Simulation summary

We ran r2SCAN meta-GGA on Ir$_{3}$Ru$_{2}$Ni (space group C2/m, monoclinic) and found that its Ni–Ru nearest-neighbor distance is 2.64 Å and its nearest-neighbour spacing d(Ir–Ir) is 2.65 Å.
When SnPd$_{12}$Sc$_{3}$ (space group P4/mmm, tetragonal) is calculated with r2SCAN meta-GGA, the electronic DOS at the Fermi energy is 0.52 per eV per atom.
When Mg3Pt12Si (space group P4/mmm) is calculated with r2SCAN meta-GGA, the total DOS at the Fermi energy calculated with SOC is 0.84 per eV per atom and the E$_{coh}$ with spin-orbit coupling is 5.00 eV atom⁻¹.
When Cu$_{2}$Pd$_{3}$Cr (space group Cmmm, orthorhombic) is calculated with r2SCAN meta-GGA, the PDOS(E$_{F}$) of chromium 3d orbitals per eV per atom of Cr is 0.94, the PDOS(E$_{F}$) of palladium 4d orbitals per eV per atom of Pd is 0.41 and the PDOS(E$_{F}$) of copper 3d orbitals per eV per atom of Cu is 0.19.
When NiAgTe (space group F$\bar{4}$3m, cubic) is calculated with r2SCAN meta-GGA, the imaginary part of the dielectric constant due to interband transitions at 3 eV is 11 and the imaginary part of the dielectric constant due to interband transitions at 5 eV is 15.
We ran r²SCAN+rVV10 shifted to the HSE06 gap on C$_{8}$H$_{12}$Br$_{2}$O$_{4}$ (space group P2$_{1}$/c, monoclinic) and found that its photon energy at which the direct absorption coefficient reaches 1 μm⁻¹ is 5.74 eV, its calculated absorption onset energy minus bandgap is 0.06 eV, its photon energy at which the direct absorption coefficient reaches 10 μm⁻¹ is 5.80 eV, its 589 nm absorption coefficient due to k-conserving transitions is 0.00 per μm and its maximum theoretical PV efficiency for a 0.5-micrometer-thick absorber (direct absorption only) is 0.0 %.
When VRb$_{2}$Te$_{3}$ (space group P$\bar{1}$, triclinic) is calculated with r²SCAN+rVV10, the m$_{e}$* (DOS) is 5.1 m_e, the effective DOS N$_{c}$ (T = 300 K) is 2.9e+20 cm⁻³, the energy offset of the next same-spin conduction band is 0.23 eV, the hole effective mass is 6.9 m_e, the m$_{dh}$* is 5.8 m_e and the valence band effective density of states N$_{v}$ at 300 K is 3.5e+20 cm⁻³.
We ran r2SCAN meta-GGA on Mn$_{6}$V$_{5}$Ge (space group Cmmm, orthorhombic) and found that its plasma frequency is 3.09 eV, its Fermi-surface rms average of v$_{F}$ is 3.57 ×10⁵ m/s, its ρλ is 20.4 ×10⁻¹⁶ Ω m², its lowest Drude plasma frequency is 3.00 eV, its ω$_{p}$,max is 3.25 eV and its ρλ product along the best axis is 18.2 ×10⁻¹⁶ Ω m².
We ran r²SCAN+rVV10 on SrSb$_{2}$F$_{10}$ (space group Cc, monoclinic) and found that its electron effective mass parallel to the layers is 1.5 m_e, its m$_{e}$* (DOS) is 1.6 m_e, its effective DOS N$_{c}$ (T = 300 K) is 5.1e+19 cm⁻³, its energy offset of the second conduction band from the first is 0.16 eV, its hole effective mass is 8.5 m_e and its effective hole mass in the layer plane is 5.7 m_e.
When K2CuP2O7 (space group Pnma) is calculated with r2SCAN meta-GGA, the m$_{e}$* (DOS) is 18 m_e, the effective DOS N$_{c}$ (T = 300 K) is 1.9e+21 cm⁻³, the energy offset of the next same-spin conduction band is 0.00 eV, the hole effective mass is 39 m_e, the m$_{dh}$* is 15 m_e and the valence band effective density of states N$_{v}$ at 300 K is 1.4e+21 cm⁻³.
When InSn3Te4 (space group P4/mmm) is calculated with r²SCAN+rVV10, the cell volume per atom is 31.2 A^3/atom.
When YPt3Zn2 (space group P6/mmm) is calculated with r2SCAN meta-GGA, the total DOS at the Fermi energy calculated with SOC is 0.43 per eV per atom and the E$_{coh}$ with spin-orbit coupling is 4.59 eV atom⁻¹.
When In$_{2}$Pb$_{3}$Br$_{8}$ (space group C2/m, monoclinic) is calculated with r²SCAN+rVV10 shifted to the HSE06 gap, the photon energy at which the direct absorption coefficient reaches 1 μm⁻¹ is 2.96 eV, the calculated absorption onset energy minus bandgap is 0.12 eV, the photon energy at which the direct absorption coefficient reaches 10 μm⁻¹ is 3.53 eV, the 589 nm absorption coefficient due to k-conserving transitions is 0.00 per μm and the maximum theoretical PV efficiency for a 0.5-micrometer-thick absorber (direct absorption only) is 4.8 %.
We ran r2SCAN meta-GGA on Ag7TaS6 (space group Pc) and found that its formation energy from the elements is -0.38 eV atom⁻¹.
We ran r2SCAN meta-GGA on Fe$_{4}$V$_{5}$P$_{4}$ (space group I4/m, tetragonal) and found that its electronic DOS at the Fermi energy is 0.42 per eV per atom.
We ran r2SCAN meta-GGA on Nb5Ga2Ge (space group I4/mcm) and found that its ρλ product along the least favorable axis is 27.7 ×10⁻¹⁶ Ω m².